Calculated properties

[DD-r²SCAN] wurtzite aluminium nitride (space group P63mc), V_N–Li_Al, lowest-energy configuration for each charge state (remark: not checked against measurements): (+1/0) defect level above the top of the valence band = 2.28 eV, pressure coefficient of the energy separation from the VBM up to the (+1/0) level = -24 meV/GPa, pressure coefficient of EC − ε(+1/0) = 68 meV/GPa
[harmonic transition-state theory on optB88-vdW//rev-vdW-DF2] the reaction H2* → 2 H* on Mo(110) precovered with 8.9 Cl per nm², 1.12 nm² cell (remark: the same calculation in rev-vdW-DF2 missed its lab check on clean surfaces' barriers; the layer rearranges into a higher form than its reference, and a lower one may exist): log10(k_rev/s⁻¹) at 300 °C, per site at unit coverages = 5.8